1. gaseous Sn(hmds)(OH), name: (bis(trimethylsilyl)amido)(hydroxo)tin: ωB97M-V//ωB97X-D3(BJ) change in the cation's energy on relaxing from the neutral's geometry -0.69 eV, change in the anion's energy on relaxing from the neutral's geometry -0.39 eV